Simulation summary

| Crystal | Space group | Case | Method | Remark | Result |
|---|---|---|---|---|---|
| α-Al2O3 | R-3c | interstitial Ag, in its lowest form at each charge | hybrid DFT (HSE06) | the same atoms are lower as another defect; the supercell may bias an open shell's anisotropy; not checked against measurements | change in defect formation energy at -1.5% volumetric strain under hydrostatic deformation, charge state +3, Fermi level at the VBM 511 meV; change in defect formation energy at +1.5% volumetric strain under hydrostatic deformation, charge state +3, Fermi level at the VBM -496 meV; ΔE_form (-2% biaxial strain, (001) plane, q = +3, E_F at VBM) 921 meV; ΔE_form (+2% biaxial strain, (001) plane, q = +3, E_F at VBM) -230 meV; E_form(ε = -1%) − E_form(ε = 0), uniaxial σ ∥ [100], q = +3, E_F = E_V, lowest-energy orientation 161 meV; E_form(ε = +1%) − E_form(ε = 0), uniaxial σ ∥ [100], q = +3, E_F = E_V, lowest-energy orientation -44 meV |
| monoclinic HfO2 | - | point defect Ta_i, ground-state configuration in each charge state | hybrid DFT (HSE06) | not checked against measurements | change in defect formation energy at -1.5% volumetric strain under hydrostatic deformation, charge state +1, Fermi level at the VBM 265 meV; change in defect formation energy at +1.5% volumetric strain under hydrostatic deformation, charge state +1, Fermi level at the VBM -269 meV; ΔE_form (-2% biaxial strain, (001) plane, q = +1, E_F at VBM) 372 meV; ΔE_form (+2% biaxial strain, (001) plane, q = +1, E_F at VBM) -386 meV; change in defect formation energy at -1% strain under uniaxial stress along [100], charge state +1, Fermi level at the VBM 51 meV; change in defect formation energy at +1% strain under uniaxial stress along [100], charge state +1, Fermi level at the VBM -50 meV |